Computed values

Crystal	Symmetry	System	Method	Remark	Apparent a-axis diffusion activation energy at 300 °C, Rh antisite–vacancy complex mechanism, formation plus migration [eV]	Total effective activation energy along a for diffusion by vacancy pairs (divacancies) at 300 °C, formation plus migration [eV]
rhodium silicide Rh$_{2}$Si	Pnma, orthorhombic	0.2 at.% excess Rh	r²SCAN + dilute-defect thermodynamics	this method missed its lab check on diffusion in compounds; a lower path may exist	2.97	3.58